First-principles data

NbSeSI$_{2}$ (P$\bar{1}$), two-dimensional (2D) nanosheet, layer count 1 by HSE06+D3 => calculated smallest direct gap 2.466 eV
cementite (Fe$_{3}$C) by SevenNet-0 (machine-learned potential) => energy of formation -0.05 eV/atom; vs measured: formation enthalpy = 21 kJ/mol (cementite)